First-principles data

a-InGaZnO$_4$ (cooling rate 270 K/ps), Ga atom (bonded to 4 O; 3.41 Å from the defect) at interstitial H (charge -1; as a hydroxyl; nearest metals Zn at 2.5 Å, Ga at 2.8 Å, In at 2.9 Å, Zn at 3.0 Å and Ga at 3.1 Å) by LAK on r²SCAN geometries (remark: such values missed their lab check; a learned potential made the glass; metals trap two of the electrons, and in HSE06 such forms are almost never as stable as charge +1; includes a lasting rearrangement of the glass) -> C_Q(⁷¹Ga) 27.6 MHz
a-Ga-Zn-O (cation ratio Ga:Zn = 2:1), Ga atom (bonded to 4 O at 1.81 to 1.91 Å) (the higher in coupling of 2 such), defect-free quenched configuration #2 by HSE06 on r²SCAN geometries (remark: such values missed their lab check; a learned potential made the glass) -> C_Q(⁷¹Ga) 28.9 MHz